Computed values

When the (0001) CsLiZn12Al2 surface (P-62m) is calculated with r2SCAN+rVV10, the workfunction is 1.75 eV.
When the (102) surface of FeGa (Pnma) is calculated with r2SCAN, the workfunction is 4.36 eV.
We ran r2SCAN on the (0001) surface of Zr2Rh2N (P-3m1) and found that its workfunction is 4.03 eV.
We ran r2SCAN on the (001) HfCd surface (P4/mmm) and found that its workfunction is 3.83 eV.
We ran r2SCAN on the (110) Ti2TcAl surface (P4/mmm) and found that its workfunction is 4.63 eV.
When the (101) SnGe2 surface (I4_1/amd) is calculated with r2SCAN, the workfunction is 4.75 eV.
When the (11-23) Ac2Pd6Si surface (R-3m) is calculated with r2SCAN, the workfunction is 3.47 eV.
We ran r2SCAN+rVV10 on the (100) half-Heusler MgNiSb surface (F-43m) (no spin) and found that its workfunction is 4.09 eV.
Measurements on HfN (Fm-3m) find a work function of 3.7 eV. We ran r2SCAN on the (10-12) HfN surface (P6_3/mmc) and found that its workfunction is 3.59 eV.
We ran r2SCAN+rVV10 on the (01-12) Li5Si2 surface (R-3m) and found that its workfunction is 2.36 eV.
We ran r2SCAN on the (010) Fe2Pd7 surface (C2/m) and found that its workfunction is 4.74 eV.
We ran r2SCAN+rVV10 on the (112) surface of Y2C2Te (Cmcm) and found that its workfunction is 2.57 eV.
When the (001) Nb2O3 surface (P4/mmm) is calculated with r2SCAN, the workfunction is 5.46 eV.
We ran r2SCAN on the (10-12) Hf5Si3B surface (P6_3/mcm) and found that its workfunction is 3.97 eV.
We ran r2SCAN on the (111) surface of TiAl2Si (Pmma) and found that its workfunction is 4.19 eV.
We ran r2SCAN on the (010) La2SnO surface (C2/c) and found that its workfunction is 3.48 eV.
When the (100) surface of Na8Ca (I4/mmm) is calculated with r2SCAN, the workfunction is 2.61 eV.
When the (001) RaYPd4Ge2Si2 surface (P4/mmm) is calculated with r2SCAN, the workfunction is 1.55 eV.
We ran r2SCAN on the (010) CsZr4Ga2Sn2 surface (Cmmm) and found that its workfunction is 1.57 eV.
We ran PBEsol on the (010) surface of VCoB3 (Cmcm) (no spin) and found that its workfunction is 5.16 eV.
We ran r2SCAN+rVV10 on the (0001) surface of Bi7Te8Se2Cl2 (R-3m) and found that its workfunction is 6.20 eV.
When the (111) LiTi2O4 spinel surface is calculated with r2SCAN, the workfunction is 2.95 eV.
When the (0001) NaZr2S3 surface (P-3m1) is calculated with r2SCAN, the workfunction is 1.42 eV.
We ran r2SCAN on the (001) TaGaAs surface (P4/nmm) and found that its workfunction is 5.00 eV.